{"compound": "the transition state of the gas-phase protolysis Ir(MeCp)(cod) + HCOOH → Ir(HCOO)(cod) + MeCpH", "system": "singlet path; MeCpH: 1-methylcyclopentadiene, cod: 1,5-cyclooctadiene", "method": "ωB97X-D3(BJ)", "imaginary frequency ν‡ (absolute value) [1/cm]": 1492, "net Hirshfeld charge on the first reactant moiety [e]": 0.05}
{"compound": "GaHCl⁺ formation from gas-phase GaHCl2 (e⁻ + GaHCl2 → GaHCl⁺ + Cl + 2e⁻)", "method": "PBE0-D3(BJ)//ωB97X-D3(BJ)", "remark": "not checked against measurements", "thermodynamic energy threshold E_thr at 0 K [eV]": 11.85}
{"compound": "pristine W(110) compared to a-HfO2 with a surface OH density of 6.7 per nm²", "system": "initial uptake of tetrakis(dimethylamido)hafnium after the inhibitor butanal (100 Pa; a full layer wherever it stays), gas-phase precursor at a pressure of 10 Pa", "method": "transition-state theory on rev-vdW-DF2//r2SCAN+rVV10 (no better than guessing on published processes)", "remark": "this method missed its lab check on sticking probabilities; first steps on ideal surfaces, not a film's selectivity; one patch of a glass that a learned potential made; this approach missed its lab check on selectivity; uptake on HfO2 is rough; uptake on W(110) may be too high", "log10 of the W(110)/HfO2 uptake rate ratio at 150 °C": -19.7, "log10 of the W(110)/HfO2 uptake rate ratio at 250 °C": -18.0, "log10 of the W(110)/HfO2 uptake rate ratio at 350 °C": -16.6}
{"compound": "solution-phase equilibrium C5H7O2⁻ + [Pt(H2O)4]²⁺ ⇌ [Pt(C5H7O2)(H2O)2]⁺ + 2 H2O (solvent: water)", "system": "ligand, in any protonation state: acetylacetonate", "method": "PBE0-D3(BJ)/SMD//B3LYP-D4 with 12 explicit outer waters", "remark": "the same calculation in ωB97M-V/SMD missed its lab check; the method's mean absolute error on like measurements is 2.2 log units", "log stability constant (log₁₀ K) at 25 °C": 15.8}
{"compound": "gaseous Li(OAc)", "system": "name: (acetato)lithium", "method": "PBE0-D3(BJ)//ωB97X-D3(BJ)", "remark": "not checked against measurements; more diffuse functions might bind the anion more", "EA_adiab [eV]": 0.25, "vertical photodetachment energy of the anion [eV]": 0.27}
{"compound": "amorphous SiO2 surface with an OH density of 4.1 nm⁻²", "system": "reaction O-H* + Hf(NO3)4 → O-Hf(NO3)3* + HNO3 at a full inhibitor layer of (dimethylamino)trimethylsilane (bound by SiMe3(NMe2) + H* → SiC3H9* + C2H7N; 2.8 per nm²), supercell area 1.45 nm², p_gas = 10 Pa", "method": "transition-state theory on optB88-vdW//r2SCAN+rVV10", "remark": "not checked against measurements; one patch of a glass that a learned potential made; the slab has a lower form; with estimated vibrations", "base-10 logarithm of the per-site net rate in s⁻¹ at 150 °C, assuming no competing reactions": -19.6, "base-10 logarithm of the per-site net rate in s⁻¹ at 250 °C, assuming no competing reactions": -16.3, "base-10 logarithm of the per-site net rate in s⁻¹ at 350 °C, assuming no competing reactions": -14.0}
{"compound": "initially unpassivated molybdenum (110) surface with hydrogen adsorbed to an areal density of 14.3 atoms/nm²", "system": "surface unit cell of 0.84 nm²", "method": "r2SCAN+rVV10", "⟨q_Bader⟩ before modification, surface Mo sites taking up 3 added H [e]": -0.07, "q_Mo from Bader analysis, averaged over surface Mo with 3 bonded added H, after modification [e]": 0.41, "starting mean length of the surviving Mo–Mo back bonds at surface Mo to which 3 added H will be bonded [Å]": 2.695, "mean bond distance from surface Mo carrying 3 added H to its back-bonded Mo neighbours, intact bonds, after modification [Å]": 2.712}
{"compound": "gaseous Mg(allyl)", "system": "name: (allyl)magnesium", "method": "binary-encounter-Bethe (BEB) theory on Hartree-Fock orbitals with an ωB97M-V threshold", "remark": "not checked against measurements", "total electron ionization (EI) cross-section maximum [Å²]": 11.1, "electron kinetic energy at the ionisation cross-section peak (E_peak) [eV]": 59}
{"compound": "magnesium interstitial in amorphous Si2N2O", "system": "charge state +2, averaged over the lowest-energy site in each cell", "method": "r²SCAN", "remark": "this method missed its lab check; a learned potential made the glass; the guest binds to a flaw of the glass in some cells", "nearest-neighbour distance from Mg [Å]": 1.95}
{"compound": "amorphous Ga2O3", "system": "Ga atom (bonded to 4 O; 3.55 Å from the defect) at an O vacancy holding one H (charge -1; as H on metal; the missing O was bonded to 4 Ga; nearest metals Ga at 1.9 Å, Ga at 2.1 Å, Ga at 2.2 Å, Ga at 2.3 Å and Ga at 3.2 Å)", "method": "HSE06 on r2SCAN geometries", "remark": "such values missed their lab check; a learned potential made the glass; metals trap two of the electrons, and in HSE06 such forms are almost never as stable as charge +1", "gallium-71 quadrupolar coupling C_Q [MHz]": -18.5}
{"compound": "bare AlN (10-10) substrate", "system": "surface Al atom (bonded to 3 N, and to Cl of the adsorbate; 0.1 Å above the adsorbate-free surface's top heavy atom) beside reacted MoO2Cl2 (split into ClMoO2 (on Al and N) and Cl (on Al)), coverage 1.08 × 10¹⁴ cm⁻²", "method": "PBEsol ΔSCF on r2SCAN+rVV10 geometries", "remark": "its lab check passed, but had no case like this; other products may be lower", "XPS chemical shift of Al 2p3/2 from the substrate component [eV]": -0.06}
{"compound": "interstitial H2O (molecular or as 2 OH) in a-In-Ga-Zn-O with In:Ga:Zn = 3:2:1", "system": "charge 0, as two hydroxyls, with O bonded to Ga at 1.92 Å, In at 2.19 Å, In at 2.40 Å, and O bonded to In at 2.07 Å, In at 2.13 Å", "method": "r²SCAN", "remark": "a learned potential made the glass", "highest harmonic vibrational frequency of the defect atoms (host fixed) [1/cm]": 3531, "Bader charge averaged over those O atoms [e]": -1.28}
{"compound": "SiO2 on Si(001)", "system": "Si atom (bonded to 3 O at 1.61 to 1.62 Å and 1 Si at 2.40 Å; 0.1 Å into the Si from the interface) in a stack", "method": "HSE06", "remark": "one small model of the interface", "ground-state intrinsic atomic orbital charge q_IAO of Si [e]": 1.45}
{"compound": "gas-phase reaction AlMe2(NHEt) → AlMe2 + NHEt", "method": "a collision-limit estimate on r2SCAN-D4//PBE0-D3(BJ)", "remark": "not checked against measurements", "log10 of an upper bound on the high-pressure rate constant in s⁻¹ at 200 °C": -25.0, "log10 of an upper bound on the high-pressure rate constant in s⁻¹ at 300 °C": -17.3, "log10 of an upper bound on the high-pressure rate constant in s⁻¹ at 400 °C": -12.0}
{"compound": "gas-phase reaction SiMe2(OMe)2 + H2O → SiMe2(OH)(OMe) + MeOH", "method": "ωB97M(2)//PBE0-D3(BJ)", "remark": "not checked against measurements; the barrier from the reactants' complex may be much higher", "apparent enthalpy barrier of the single step at 298 K, relative to infinitely separated reactants [kJ mol⁻¹]": 106.9}
{"compound": "organosilicate glass (SiCOH) with CH3/Si = 2/3 (Si27C18O45H54 model)", "system": "reaction Si-CH3 + NH3 → Si-NH2 + CH4 of one molecule with one Si-CH3 bond, lowest located in a site search for this bond type", "method": "rev-vdW-DF2 on r2SCAN+rVV10 geometries", "remark": "the same calculation in r2SCAN+rVV10 missed its lab check on reaction energies; the glass is a bond-switching model", "overall reaction energy from the separated molecule and glass to the reacted glass and gaseous by-product (negative if exothermic) [eV]": -0.76}
{"compound": "H-terminated Si(001)-(2×1) slab with both in-plane lattice constants changed by −3.0%", "system": "neutral Sn atom on Si's site, 2.22 nm² surface cell", "method": "r2SCAN+rVV10", "remark": "this method missed its lab check", "segregation energy from the ninth atomic layer to the top atomic layer (negative if favourable) [eV]": -0.25, "segregation energy from the ninth atomic layer to the second atomic layer (negative if favourable) [eV]": -0.18, "segregation energy from the ninth atomic layer to the third atomic layer (between the dimer rows) (negative if favourable) [eV]": -0.23, "segregation energy from the ninth atomic layer to the third atomic layer (under a dimer row) (negative if favourable) [eV]": 0.02, "segregation energy from the ninth atomic layer to the fourth atomic layer (between the dimer rows) (negative if favourable) [eV]": -0.20, "segregation energy from the ninth atomic layer to the fourth atomic layer (under a dimer row) (negative if favourable) [eV]": 0.15}
{"compound": "C2H2_ads on ruthenium (0001)", "method": "detailed balance with unit sticking on rev-vdW-DF2", "remark": "this method missed its lab check on binding energies", "log10 of the desorption rate constant in s⁻¹ at 200 °C": -17.1, "log10 of the desorption rate constant in s⁻¹ at 300 °C": -11.2, "log10 of the desorption rate constant in s⁻¹ at 400 °C": -7.1}
{"compound": "m-hafnium oxide", "system": "pair made of fluorine on the oxygen site and carbon on the oxygen site, charge 0, spin 1/2, on the O site with 4 Hf at a mean 2.20 Å and the O site with 3 Hf at a mean 2.08 Å, about C1 symmetry, nucleus: O with 3 Hf at 2.04 to 2.16 Å, 2.99 Å from the atom with the most spin", "method": "r2SCAN on HSE06 geometries", "remark": "this charge is never the stable one", "CQ(¹⁷O) [MHz]": -0.59, "Voronoi spin population of the atom [electrons]": 0.025}
{"compound": "the gas-phase reaction Al(CH3)ClI → AlI + CH3Cl", "method": "rev-vdW-DF2//PBE0-D3(BJ)", "remark": "not checked against measurements", "ΔrH(298 K) [kJ mol⁻¹]": 266.2}
{"compound": "cleavage of hydrogen from surface-bound CH2CHCH, with CHCHCH and H both staying adsorbed, on tetragonal WSi2(112) terminated by silicon", "method": "rev-vdW-DF2", "remark": "not checked against measurements", "ΔE_rxn (species adsorbed separately) [eV]": 0.19}
{"compound": "amorphous InGaZnO4 of low density (4.75 g/cm³)", "system": "In atom (bonded to 5 O; 3.38 Å from the defect) at an O vacancy (charge 0; the missing O was bonded to 2 In and 1 Ga; nearest metals In at 1.5 Å, Ga at 1.9 Å, Zn at 3.0 Å, In at 3.1 Å and Ga at 3.4 Å)", "method": "LAK on r2SCAN geometries", "remark": "such values missed their lab check, which had only other elements; a learned potential made the glass; includes a lasting rearrangement of the glass", "¹¹⁵In C_Q [MHz]": -90}
{"compound": "SiH3SiH2 on Rh(111) in the presence of preadsorbed acac (1.3 ligands/nm²)", "system": "1.57 nm² cell, acac: acetylacetonate", "method": "rev-vdW-DF2", "remark": "this method missed its lab check on clean surfaces", "formation energy with SiH4(g) and H2(g) as reference states [eV]": 1.39}
{"compound": "Si(111) whose top-layer Si atoms each carry one H", "system": "etch step (*Si)SiH(OH)2 → *SiH + Si(OH)2(g) (Si(OH)2 leaving), surface unit cell of 1.15 nm²", "method": "transition-state theory on r2SCAN+rVV10", "remark": "this method missed its lab check on barriers", "log10 of the rate coefficient for barrier crossing in s⁻¹ at 25 °C": -22.1, "log10 of the rate coefficient for barrier crossing in s⁻¹ at 250 °C": -7.1, "log10 of the rate coefficient for barrier crossing in s⁻¹ at 600 °C": 1.0}
{"compound": "gas-phase reaction PEt3 + NH3 → PEt2(NH2) + C2H6", "method": "transition-state theory on PBE0-D3(BJ)", "remark": "not checked against measurements; the barrier from the reactants' complex may be much higher", "log10(k′/s⁻¹), with k′ the pseudo-first-order rate constant at 100 Pa co-reactant and 200 °C": -28.3, "log10(k′/s⁻¹), with k′ the pseudo-first-order rate constant at 100 Pa co-reactant and 300 °C": -22.9, "log10(k′/s⁻¹), with k′ the pseudo-first-order rate constant at 100 Pa co-reactant and 400 °C": -19.0}
{"compound": "the reaction CH3OH* → CH3* + OH* on Si-terminated PtSi(011) (axes b < a < c)", "method": "r2SCAN+rVV10//rev-vdW-DF2", "remark": "not checked against measurements", "ΔE_rxn (species adsorbed separately) [eV]": -2.68}
{"compound": "an O vacancy near the interface of nitrided SiO2 on the polar faces of 4H-SiC", "system": "3.9 Å into the amorphous SiO2 from interface 1, the Si face, (0001), of 4H-SiC against nitrided SiO2, at a site bonded to 2 Si, Fermi level at the VBM of 4H-SiC, against O2 molecules", "method": "HSE06", "remark": "one site in one model; not converged with the cell's size; not checked against measurements", "defect formation energy E_f for q = +2 [eV]": 5.19}
{"compound": "amorphous indium gallium zinc oxide with an atomic ratio of In:Ga:Zn = 1:3:2", "system": "O atom (bonded to 1 In and 2 Ga; 2.66 Å from the defect) at interstitial H (charge +1; as a hydroxyl; nearest metals Ga at 2.4 Å, Ga at 2.5 Å, Ga at 2.5 Å, Ga at 2.7 Å and In at 3.2 Å)", "method": "LAK on r2SCAN geometries", "remark": "such values missed their lab check; a learned potential made the glass", "¹⁷O NMR quadrupolar coupling parameter C_Q [MHz]": 5.11}
{"compound": "a Si dangling bond (backed by three N) near the interface of Si3N4 on the polar faces of GaN", "system": "5.1 Å into the amorphous Si3N4 from interface 2, the N face, (000-1), of GaN against Si3N4, total charge 0, reaction: Si• + HF → Si-F + H", "method": "HSE06 + transition-state theory with a kT/h prefactor", "remark": "one path at one site in one model; a higher saddle may be missing; more than one step, with one saddle converged; not checked against measurements", "zero-point-corrected log10 of the reverse reaction rate in s⁻¹ at 125 °C": 5.3, "zero-point-corrected log10 of the reverse reaction rate in s⁻¹ at 400 °C": 8.6}
{"compound": "Al–acac bond breaking (Al(acac)Cl* → AlCl* + acac*) on the Al/Co-terminated CoAl(110) slab", "system": "acac: acetylacetonate", "method": "optB88-vdW//rev-vdW-DF2", "remark": "this method puts whole depositions too far uphill; the program warned about an electronic state", "ΔE_rxn (species adsorbed separately) [eV]": 0.64}
{"compound": "B2 RhZn", "system": "crystal structure from r2SCAN", "method": "PBEsol", "Fermi velocity averaged over the Fermi surface [×10⁵ m/s]": 7.43}
{"compound": "gas-phase negative ion formation via e⁻ + BHCl → BH⁻ + Cl", "method": "ωB97M-V//ωB97X-D3(BJ)", "remark": "not checked against measurements", "thermodynamic energy threshold E_thr at 0 K [eV]": 4.26}